A bromine atom occupying an oxygen lattice site in alpha-quartz SiO2 [No. 154] (N↑ − N↓ equivalent to 0 μB at q = +1 and 1 μB at q = 0) was studied in HISS (remark: such values missed their lab check), where its reorganisation energy λ for q = +1, starting at the q = 0 equilibrium geometry equals 3.36 eV. A Ga atom (bonded to 4 O at 1.80 to 1.86 Å) in amorphous In-Ga-Zn-O (In:Ga:Zn = 3:1:1) (melt-quench model no. 2, without defects) was studied in HSE06 on r2SCAN geometries (remark: such values missed their lab check; a learned potential made the glass), where its ⁷¹Ga quadrupole coupling constant (C_Q) equals 26.4 MHz. Within B3LYP-D4/C-PCM with no outer waters, aqueous [RuF5(H2O)]²⁻ (octahedral, doublet) is found to have a maximum harmonic vibrational wavenumber of 3794 cm⁻¹. Within rev-vdW-DF2, CH3NH2 on the mixed aluminum/rhodium-terminated RhAl (110) surface (remark: this method missed its lab check) is found to have an adsorption energy E_ads (negative = bound) of -1.07 eV and a formation energy relative to CH4(g), NH3(g) and H2(g) of -0.03 eV. Within r2SCAN meta-GGA, the Al_Cu + B_i defect complex in cubic Cu [No. 225] (108-site supercell, pair separation 2.15 Å, 4 common host neighbors, B coordinated by 5 Cu) is found to have a minimum B-Cu distance of 1.89 Å. The reaction [C4H10N]H* + Ru(EtCp)2 → [C4H10N]Ru(EtCp)* + EtCpH (Ru(EtCp)2 = bis(ethylcyclopentadienyl)ruthenium) at a full inhibitor layer of butylamine (bound by BuNH2 → C4H11N*; 1.7 per nm²), less one molecule per cell, on amorphous Si3N4 film surface with NH2 and NH site densities of 4.3 and 4.3 nm⁻², respectively (1.16 nm² periodic slab model) was studied in optB88-vdW//r2SCAN+rVV10 (remark: not checked against measurements; from a constrained structure, not a true saddle; its edge-sharing tetrahedra may be unusually reactive; one patch of a glass that a learned potential made; the slab has a lower form), where its transition-state energy referenced to the reactants at infinite separation equals 3.57 eV and its activation barrier from the adsorbed state equals 4.89 eV. Within r2SCAN meta-GGA, an In atom (bonded to 5 O; 2.65 Å from the defect) at an O vacancy (charge +2; the missing O was bonded to 3 In and 1 Zn; nearest metals Zn at 1.9 Å, In at 1.9 Å, In at 2.6 Å, In at 2.9 Å and In at 3.0 Å) in amorphous In-Ga-Zn-O (In:Ga:Zn = 3:1:2) (remark: not checked against measurements; a learned potential made the glass; without the cell's charged background, about 0.2 eV higher per unit of positive charge; with the core hole its sign may differ) is found to have an In 1s binding energy shift in the initial-state approximation, relative to the In mean in the pristine film of 0.26 eV and an In 1s binding energy shift without final-state effects, relative to the same atom in the absence of the defect of 0.02 eV. Sn-doped t-HfO2 (P42/nmc, 3.12% Sn on cation sites) (cell and ions relaxed to zero stress, single Hf31SnO64 SQS cell) was studied in r2SCAN+rVV10, where its effective coordination number (ECN) of Sn equals 5.4, its average bond length of Sn equals 2.054 Å, its effective coordination number (ECN) of Hf equals 6.6, its average bond length of Hf equals 2.137 Å, its effective coordination number (ECN) of O equals 3.3 and its average bond length of O equals 2.135 Å. An In atom (bonded to 5 O; to 6 O without the defect; 2.29 Å from the defect) at an O vacancy holding two H (charge +2; as one H on metal and a hydroxyl; the missing O was bonded to 2 In and 1 Zn; nearest metals Zn at 1.9 Å, In at 2.0 Å, In at 2.3 Å, In at 3.2 Å and In at 3.4 Å) in amorphous InZnO_x (In/Zn = 1/1) was studied in HSE06 on r2SCAN geometries (remark: such values missed their lab check, which had only other elements; a learned potential made the glass; the sign means little, as η is near 1), where its ¹¹⁵In NMR quadrupolar coupling parameter C_Q equals -294 MHz. single Pd atom on freestanding pristine monolayer 1H-MoTe2 was studied in RPBE on r2SCAN+rVV10 geometries (remark: the same calculation in r2SCAN+rVV10 missed its lab check), where its Eb at the lowest-energy site, relative to the free atom (positive = bound) equals 1.76 eV and its energy of the transition state for crossing the sheet, with the free atom as zero equals -0.51 eV. Within r2SCAN+rVV10, the removal of one surface atom as TiH(g) on initially clean TiN(100) after adsorption of 11.2 H atoms per nm² (in-plane supercell area: 0.71 nm2) (remark: not checked against measurements; a rebuilt layer, which a real surface needn't reach; an upper bound) is found to have a removal energy at the easiest site found, with any ligands taken from the surface of 7.50 eV. TiCl4 on AlN(0001) where each top Al atom carries either NH2 (three in four) or NH3 (one in four) (coverage 1.00 × 10¹⁴ cm⁻², molecular state) was studied in r2SCAN+rVV10 (remark: the slab has an unscreened polarization field), where its nearest nonbonded approach of adsorbate Cl to surface H equals 2.76 Å and its largest change in Ti-Cl bond length on adsorption equals 0.011 Å. Within rev-vdW-DF2, CH3N(CH3)CH2CH2NCH3 on the mixed nickel/silicon-terminated NiSi (111) surface is found to have a net charge of the adsorbed species by Bader analysis of -0.73 e, a ΔΦ_ads at an area of 1.16 nm² per adsorbate of -1.29 eV and a highest harmonic vibrational frequency of the adsorbate of 3042 cm⁻¹. the gas-phase ion-pair formation e⁻ + ZnMeBr → ZnMe⁺ + Br⁻ + e⁻ was studied in B2GP-PLYP-D3(BJ)//ωB97X-D3(BJ) (remark: not checked against measurements), where its thermochemical threshold Eth(0 K) equals 8.08 eV. a layer of NO adsorbed on the silicon-terminated (210) face of HfSi (indexed with b < c < a) (periodic surface cell of 1.07 square nanometres) was studied in harmonic free energies on r2SCAN+rVV10//rev-vdW-DF2 (remark: not checked against measurements; rough, and ignores reactions; a lower bound, as no denser layer was counted), where its equilibrium θ under NO (10 Pa, 200 °C) equals 9.4 per nm², its equilibrium θ under NO (10 Pa, 300 °C) equals 9.4 per nm² and its equilibrium θ under NO (10 Pa, 400 °C) equals 7.5 per nm². Within r2SCAN ΔSCF on r2SCAN+rVV10 geometries, a C atom (in CH3Zn; bonded to 3 H and Zn) of reacted ZnMe2 (split into CH3Zn (on Ir) and CH3 (on Ir)) on bare Ir(111) (coverage 0.98 per nm²) (remark: not checked against measurements; other products may be lower; a charge-transfer final state, so the main line may lie higher) is found to have a core-level C 1s binding-energy shift (relative to C bonded to 3 H and Zn in gaseous ZnMe2, after adding the adsorbate-free surface's work function) of -1.41 eV and a final-state (screening) part of the C 1s shift (relative to C bonded to 3 H and Zn in gaseous ZnMe2, after adding the adsorbate-free surface's work function) of -2.13 eV. Within r2SCAN on r2SCAN+rVV10 geometries, a Cl atom (in Cl3Ti; bonded to Ti, and to Rh of the surface; one of 2 alike) of the adsorbed product of the step TiCl4 → TiCl3* + Cl* on pristine rhodium (111) substrate (adsorbate coverage of 1.01 per nm²) (remark: the product may have lower forms) is found to have a Bader effective charge of chlorine in the ground state of -0.53 e, a net Bader charge of the core-ionized chlorine atom, core-hole charge included of -0.01 e and a gain in QTAIM electron population of the adsorbate due to the core hole (exaggerates the charge transfer) of 0.65. Within transition-state theory on r2SCAN on r2SCAN+rVV10 geometries, one HF molecule in amorphous carbon hydrogenated to 36 at.% H (model composition C96H54) (remark: not checked against measurements; the glass is a bond-switching model; uncertain by an order of magnitude or more; a real film may be far more permeable) is found to have a log10 permeability in mol/(m s Pa) at 200 °C (dilute-gas limit, median of 5 cells) of -23.8 and a log10 permeability in mol/(m s Pa) at 400 °C (dilute-gas limit, median of 5 cells) of -21.0. A carbon atom occupying a nitrogen lattice site in cubic BN [No. 216] (1E20 defects/cc, defect charge -1, free-carrier scattering off) was studied in PBEsol (partly with r2SCAN force constants) + T-matrix and Boltzmann transport (remark: the same calculation in r2SCAN missed its lab check on dopants that give free carriers; the defect's scattering is probably a little low), where its phonon thermal conductivity kph at 300 K for a Casimir length of 20 nm equals 68.8 W m-1 K-1, its phonon thermal conductivity kph at 300 K for a Casimir length of 100 nm equals 221 W m-1 K-1 and its phonon thermal conductivity kph at 300 K for a Casimir length of 1000 nm equals 553 W m-1 K-1. Within r2SCAN meta-GGA, AlN (wurtzite), Si content 6.25% of cation sites, compensating cation vacancies 2.08% of cation sites ((0001) thin film under 0% biaxial strain, one quasirandom Al44Si3N48 supercell) (remark: not checked against measurements) is found to have a lattice parameter a of 3.098 Å and a c-axis lattice constant of 4.972 Å. Within HSE06 hybrid DFT, carbon at an interstitial site neighboring substitutional zinc in Si (charge -1, spin 1/2, about C2v symmetry, nucleus: Si with 1 Zn at 2.29 Å and 3 Si at 2.32 to 2.33 Å, 3.5 Å from the atom with the most spin, mean of 2 alike) (remark: a lower, rearranged state exists; the isotropic part lacks core polarization) is found to have a ²⁹Si Fermi contact term of -57.8 MHz and a silicon-29 dipolar hyperfine coupling constant (A∥ − A_iso)/2 of -4.33 MHz. gaseous TiCl(OEt)⁺ (doublet, cation of: chloro(ethoxo)titanium) was studied in ωB97X-D3(BJ), where its Hirshfeld charge of the titanium atom equals 1.01 e, its Hirshfeld charge of the chlorine atom equals -0.09 e, its Hirshfeld group charge q(OEt) equals 0.07 e, its Hirshfeld spin on Ti equals 1.01, its Hirshfeld spin on Cl equals 0.01 and its spin population on the ethoxido ligand from Hirshfeld analysis equals -0.02. Within r2SCAN + T-matrix and Boltzmann transport, an oxygen atom occupying a phosphorus lattice site in InP (1E20 defects/cc, defect charge +1, free-carrier scattering off) (remark: this method missed its lab check on dopants that give free carriers; the defect's scattering is probably a little low; the change in the bonds probably reaches beyond the atoms calculated) is found to have a LTC at 300 K with the defect modelled solely by changes in interatomic force constants of 42.0 W m-1 K-1. the reaction Ru(C2H5)Cp(CO)2* + O* → Ru(CH3CH)Cp(CO)2* + OH* on Ru(0001) precovered with 5.0 O per nm² (periodic surface cell of 1.59 square nanometres) was studied in rev-vdW-DF2 (remark: this method missed its lab check on clean surfaces' barriers), where its activation barrier with respect to the separately adsorbed reactants equals 1.08 eV.